Compound  Symmetry  Case  Functional  Remark  Result
zinc-blende CdTe  F-43m  Pd on Cd's site  r²SCAN+rVV10 with HSE06 band edges  -  highest stable charge state 1 e
rhombohedral perovskite LaAlO3  -  Ge atom occupying a La lattice site (Ge_La)  hybrid DFT (HSE06)  this method missed its lab check  highest stable charge state 1 e; minimum stable charge q_min -1 e
O6 Pb2 Ti1 Zr1  R3m  Ir atom occupying a Ti lattice site (Ir_Ti)  r²SCAN with HSE06 band edges  a further charge may be stable  highest stable charge state 5 e; minimum stable charge q_min -5 e
ordered In0.25Al0.75As  P-43m  Be atom occupying an In lattice site (Be_In), ordered phase of the alloy  DD-RSH-CAM  this method missed its lab check  highest stable charge state 0.00 e; minimum stable charge q_min -1 e
Al7 B1 N8  Cm  Mo interstitial defect (Mo_i), ordered phase of the alloy  hybrid DFT (HSE06)  a lower state may be missing; this method missed its lab check  highest stable charge state 5 e
rhombohedral Bi2Se3  R-3m  O interstitial defect (O_i)  r²SCAN+rVV10 with HSE06 band edges  a lower state may be missing; a further charge may be stable; this method missed its lab check  highest stable charge state 0.00 e; minimum stable charge q_min -2 e
Ga7AlAs8  F-43m  Na on Ga's site, an ordered alloy, on the 24g site with 4 As neighbours at a mean 2.46 Å  DD-RSH-CAM  a lower state may be missing; a further charge may be stable  highest stable charge state 0.00 e; minimum stable charge q_min -2 e
ordered Mg0.5Zn0.5O  Pmc21  Ar interstitial defect (Ar_i), ordered phase of the alloy  DD-RSH-CAM  the carriers may be the host's own; a lower state may be missing; the guest may have taken a host atom's site; a further charge may be stable; this method missed its lab check  highest stable charge state 2 e